DFT results

The reaction MeSO3H → O3SMe* + H* (by O-H scission, with the H going to the surface's N; MeSO3H = methanesulfonic acid) on bare TiN(100) (1.16 nm² cell, gas at 10 Pa) was studied in transition-state theory on r2SCAN+rVV10 (remark: this method missed its lab check on sticking probabilities; no saddle was found), where its log10 of the forward rate per site in s⁻¹ at 250 °C, ignoring the reverse reaction equals 4.4.
The reaction MoO2Cl2 → MoO2Cl* + Cl* at a full inhibitor layer of (dimethylamino)trimethylsilane (bound by SiMe3(NMe2) → SiC5H14N* + ½ H2; 2.0 per nm²), less one molecule per cell, on bare Mo(110) (1.54 nm² cell, gas at 10 Pa) was studied in transition-state theory on rev-vdW-DF2//r2SCAN+rVV10 (remark: not checked against measurements; with estimated vibrations), where its log10 of the forward rate per site in s⁻¹ at 400 °C, ignoring the reverse reaction equals 4.2.
The reaction PhPO3H2 → C6H6O3P* + H* (by O-H scission; PhPO3H2 = phenylphosphonic acid) on amorphous HfO<sub>2</sub> with 6.7 OH/nm² (1.19 nm² cell, gas at 10 Pa) was studied in transition-state theory on HSE06-D3(BJ)//r2SCAN+rVV10 (remark: r2SCAN+rVV10 missed its lab check on sticking probabilities; no saddle was found; one patch of a glass that a learned potential made), where its log10 of the forward rate per site in s⁻¹ at 250 °C, ignoring the reverse reaction equals 4.3.
Within transition-state theory on rev-vdW-DF2//r2SCAN+rVV10, the reaction [C2H3O2]* + Hf(NMe2)4 → NMe2* + [C2H3O2]Hf(NMe2)3* (Hf(NMe2)4 = tetrakis(dimethylamido)hafnium) at a full inhibitor layer of acetic acid (bound by AcOH + OH* → C2H3O2* + H2O; 4.1 per nm²) on amorphous MoO3 with 4.1 OH per nm² (a model of molybdenum's native oxide) (1.46 nm² cell, gas at 10 Pa) (remark: not checked against measurements; a lower path may exist; a structure isn't fully relaxed; from a constrained structure, not a true saddle; includes a rearrangement of the surface; one patch of a glass that a learned potential made; the reference layer relaxed to a lower form; with estimated vibrations) is found to have a log10 of the forward rate per site in s⁻¹ at 250 °C, ignoring the reverse reaction of 3.1.
Within transition-state theory on ωB97M-V//r2SCAN+rVV10, the reaction APTES → SiC9H23NO3(H)* (in which the surface's O-H bond parts, with what it took from the surface in brackets; APTES = (3-aminopropyl)triethoxysilane) on amorphous SiO<sub>2</sub> with 4.1 OH/nm² (1.45 nm² cell, gas at 10 Pa) (remark: r2SCAN+rVV10 missed its lab check on sticking probabilities; no saddle was found; one patch of a glass that a learned potential made; the slab has a lower form) is found to have a log10 of the forward rate per site in s⁻¹ at 250 °C, ignoring the reverse reaction of 4.2.